Calculated properties

| crystal | method | remark | result |
|---|---|---|---|
| AuSb gate on ZrO2 | r²SCAN | a learned potential made the glass | work function of the parted electrode 4.60 eV; unrelaxed work of separation 0.299 J/m² |
| Mo3Ir gate on ZrO2 | r²SCAN | a learned potential made the glass | work function of the parted electrode 4.11 eV; unrelaxed work of separation 2.74 J/m² |
| Mg3Zr on amorphous HfO2 | r²SCAN | a learned potential made the glass | work function of the parted electrode 3.39 eV |
| Os3Ga gate on HfSiO4 | r²SCAN | a learned potential made the glass | work function of the parted electrode 4.51 eV; unrelaxed work of separation 0.561 J/m² |
| V gate on Al2O3 | r²SCAN | a learned potential made the glass | work function of the parted electrode 3.83 eV; unrelaxed work of separation 3.11 J/m² |
| Re3Lu on amorphous Al2O3 | r²SCAN | a learned potential made the glass | work function of the parted electrode 3.04 eV; unrelaxed work of separation 2.81 J/m² |
| Sn on amorphous Al2O3 | r²SCAN | a learned potential made the glass | work function of the parted electrode 4.19 eV; unrelaxed work of separation 0.472 J/m² |
| Cu3Sc on amorphous HfO2 | r²SCAN | a learned potential made the glass | work function of the parted electrode 3.26 eV; unrelaxed work of separation 2.79 J/m² |
| GaTa gate on ZrO2 | r²SCAN | a learned potential made the glass | work function of the parted electrode 4.28 eV; unrelaxed work of separation 1.32 J/m² |
| AlW gate on HfSiO4 | r²SCAN | a learned potential made the glass | work function of the parted electrode 4.24 eV; unrelaxed work of separation 1.16 J/m² |
| Sc3Al gate on HfO2 | r²SCAN | a learned potential made the glass | work function of the parted electrode 3.14 eV; unrelaxed work of separation 4.01 J/m² |
| Pb gate on Al2O3 | r²SCAN | a learned potential made the glass | work function of the parted electrode 3.84 eV; unrelaxed work of separation 0.256 J/m² |
| Co3Hf gate on ZrO2 | r²SCAN | a learned potential made the glass | work function of the parted electrode 3.92 eV; unrelaxed work of separation 3.07 J/m² |
| BeIn gate on HfO2 | r²SCAN | a learned potential made the glass | work function of the parted electrode 4.11 eV; unrelaxed work of separation 2.01 J/m² |
| Ba3Ca gate on HfO2 | r²SCAN | a learned potential made the glass | work function of the parted electrode 2.42 eV |
| Hf3Ta gate on HfO2 | r²SCAN | a learned potential made the glass | work function of the parted electrode 3.53 eV; unrelaxed work of separation 4.12 J/m² |